Calculated properties

FeMnP2 (space group Pmn2_1), neutral Mn vacancy, 32-atom cell, from the pure elements
functional: PBEsol
E_form: 1.9 eV

Ni2CuAl3 (space group Cmmm)
functional: PBEsol
lattice parameter a: 4.082 Å
cell length b: 12.27 Å
c-axis lattice parameter: 2.893 Å

GeN4SiSn (space group P2_1/m)
functional: MACE-MPA-0+D3(BJ) (machine-learned potential)
volume per atom: 13 Å³/atom

Mg3STe2 (space group P-3m1), (11-20) surface, 10.0 Å film
functional: r2SCAN+D3(BJ)
remark: doubtful: it includes the strain energy of another functional's geometry
surface formation energy: 0.7 J/m2

Cr2BrCl5, sheet
functional: PW91
formation energy from the elements: -1.2 eV atom⁻¹

MoTaW3(010) slab (space group Fmm2), 6.7 Å film
functional: r2SCAN
average DOS within approximately ±0.2 eV of the Fermi level: 0.829 states/eV per atom

ordered Ga0.4Al0.6As, (100) slab, about 8 Å thick ({110} on the underlying cubic axes), with Sb for the outermost As
functional: vdW-DF
valence band maximum below the vacuum level: 4.5 eV

Ge3N7SeSi3 (space group R3), far pair
functional: MACE-MPA-0 (machine-learned potential)
energy of the pair relative to the two isolated defects: 0.511 eV

vacancy-ordered double perovskite Cs2PbCl6 (space group Fm-3m), (111) surface, 6.3 Å film
functional: PBE
average nearest-neighbor distance ⟨d_NN⟩: 2.816 Å
separation of the film's two opposite outermost atomic planes: 2.943 Å
closest atom–atom distance: 2.579 Å

BGaNSb (space group R3m)
functional: SevenNet-l3i5 (machine-learned potential)
formation energy from the elements: 0.0 eV atom⁻¹

Br3N3PdTa2 (space group Cm), Te on the Br site (site 3 of 3), 1 in 9
functional: PBE+D3(BJ)
lattice parameter a: 12.44 Å
cell length b: 3.205 Å
c-axis lattice parameter: 8.785 Å
⟨d_NN⟩ (dopant site, 3-fold coordination): 2.849 Å
ΔV_atom/V_atom: 0.401 %

RuCo3Si8 (space group Cmmm)
functional: PBEsol
lattice parameter a: 7.577 Å
cell length b: 10.94 Å
c-axis lattice parameter: 3.782 Å
theoretical density: 5.322 g/cc
average nearest-neighbor distance ⟨d_NN⟩: 2.305 Å
average distance between Co and its 8 nearest neighbours: 2.310 Å